DFT results

Compound & Symmetry & Theory & Result \\
\hline
InGa7Sb8 & R3m & r²SCAN & theoretical density 5.527 g/cm³; average nearest-neighbor distance 2.663 angstrom; length of lattice vector a 4.374 angstrom; c-axis length 85.80 angstrom; mean bond length between the Sb site and its 4 nearest neighbours 2.680 angstrom \\
Ir5CuAl4 & P4/mmm & GGA-PBEsol & bulk modulus B0 249 GPa \\